We ran r2SCAN+rVV10 on tricarbonyl(trimethylenemethane)ruthenium adsorbed on a full inhibitor layer of isopropanol (bound by iPrOH → C3H7O* + ½ H2; 5.0 per nm²), less one molecule per cell, on bare TiN(100) (1.78 nm² cell) (remark: not checked against measurements; its electronic state is in doubt) and found that its non-dissociative adsorption energy (negative if bound) is -0.58 eV.
We ran r2SCAN+rVV10 on the reaction NiCp2 → Ni(C5H5)* + C5H5* (NiCp2 = bis(cyclopentadienyl)nickel) at a full inhibitor layer of (dimethylamino)trimethylsilane (bound by SiMe3(NMe2) → SiC5H14N* + ½ H2; 1.9 per nm²) on bare Ru(0001) (1.57 nm² cell) (remark: not checked against measurements; the inhibitors move aside, over an unknown barrier) and found that its ΔE, separated reactants → adsorbed products is -2.23 eV.
We ran transition-state theory on r2SCAN+rVV10 on the reaction [C5H4N]* + Ru(tmm)(CO)3 → [C5H4N]Ru(tmm)(CO)2* + CO (Ru(tmm)(CO)3 = tricarbonyl(trimethylenemethane)ruthenium) at a full inhibitor layer of pyridine (bound by pyridine → C5H4N* + ½ H2; 4.7 per nm²), less one molecule per cell, on Cu(111) (clean surface) (lateral cell area 1.48 nm², under 10 Pa of gas) (remark: not checked against measurements; from a constrained structure, not a true saddle; the final products' energy is unknown; with estimated vibrations) and found that its log₁₀ of the net reaction rate per surface site (s⁻¹) at 150 °C, side reactions ignored is -33.1, its log₁₀ of the net reaction rate per surface site (s⁻¹) at 250 °C, side reactions ignored is -27.0 and its log₁₀ of the net reaction rate per surface site (s⁻¹) at 350 °C, side reactions ignored is -22.8.
We ran transition-state theory on optB88-vdW//r2SCAN+rVV10 on the reaction Hf(NMe2)4 → Hf(NMe2)3* + NMe2* (Hf(NMe2)4 = tetrakis(dimethylamido)hafnium) at a full inhibitor layer of imidazole (bound by imidazole → C3H3N2* + ½ H2; 6.1 per nm²) on bare W(110) (1.48 nm² cell, gas at 10 Pa) (remark: not checked against measurements; from a constrained structure, not a true saddle; with estimated vibrations) and found that its log10[k(250 °C)/s⁻¹] for the adsorbed precursor state reacting is -47.2.
When the reaction [C4H9S]* + Ru(tmm)(CO)3 → [C4H9S]Ru(tmm)(CO)2* + CO (Ru(tmm)(CO)3 = tricarbonyl(trimethylenemethane)ruthenium) at a full inhibitor layer of butanethiol (bound by BuSH + OH* → C4H9S* + H2O; 4.1 per nm²), less one molecule per cell, on amorphous MoO₃ with 4.1 × 10¹⁴ OH/cm² (model of Mo native oxide) (1.46 nm² supercell) is calculated with r2SCAN+rVV10 (remark: not checked against measurements; from a constrained structure, not a true saddle; one patch of a glass that a learned potential made), the apparent barrier (transition state vs. separated reactants) is 1.20 eV and the transition-state energy relative to the adsorbed state is 1.98 eV.
When H2 adsorbed on amorphous HfO2 with 6.7 OH per nm², carrying the product of Mo(CO)6 → Mo(CO)5* + CO (1.19 nm² cell, gas at 10 Pa) is calculated with transition-state theory on ωB97M-V//r2SCAN+rVV10 (remark: not checked against measurements; one patch of a glass that a learned potential made), the log10 of the equilibrium fractional coverage by the intact molecule at 250 °C, ignoring reactions is -7.8.
We ran transition-state theory on HSE06-D3(BJ)//r2SCAN+rVV10 on the reaction MoO2(acac)* + H2 → MoHO2* + Hacac on amorphous Si3N4 with 4.3 NH2 and 4.3 NH per nm², carrying the product of N-H* + MoO2(acac)2 → N-MoO2(acac)* + Hacac (lateral cell area 2.33 nm², under 10 Pa of gas) (remark: not checked against measurements; its edge-sharing tetrahedra may be unusually reactive; one patch of a glass that a learned potential made; the precursor's own reaction is doubtful; the reference surface relaxed to a lower form; the slab has a lower form) and found that its log₁₀ of the net reaction rate per surface site (s⁻¹) at 150 °C, side reactions ignored is -13.8, its log₁₀ of the net reaction rate per surface site (s⁻¹) at 250 °C, side reactions ignored is -10.6, its log₁₀ of the net reaction rate per surface site (s⁻¹) at 350 °C, side reactions ignored is -8.5 and its log₁₀ of the net reaction rate per surface site (s⁻¹) at 450 °C, side reactions ignored is -6.9.
When HfCl4 adsorbed on a full inhibitor layer of phenol (bound by phenol + OH* → C6H5O* + H2O; 4.1 per nm²), less one molecule per cell, on amorphous SiO2 with 4.1 OH per nm² (1.45 nm² cell) is calculated with rev-vdW-DF2//r2SCAN+rVV10 (remark: not checked against measurements; one patch of a glass that a learned potential made; the slab has a lower form), the non-dissociative adsorption energy (negative if bound) is -0.53 eV.
We ran transition-state theory on rev-vdW-DF2//r2SCAN+rVV10 on the reaction InCp → C5H4In* + H* (by C-H scission; InCp = (cyclopentadienyl)indium) at a full inhibitor layer of aniline (bound by aniline → C6H6N* + ½ H2; 2.6 per nm²) on bare Mo(110) (1.54 nm² cell, gas at 10 Pa) (remark: not checked against measurements; an unconfirmed saddle; assumes that the H is carried off; the inhibitors move aside, over an unknown barrier; with estimated vibrations) and found that its log₁₀ of the net reaction rate per surface site (s⁻¹) at 150 °C, side reactions ignored is -18.0, its log₁₀ of the net reaction rate per surface site (s⁻¹) at 250 °C, side reactions ignored is -14.6 and its log₁₀ of the net reaction rate per surface site (s⁻¹) at 350 °C, side reactions ignored is -12.3.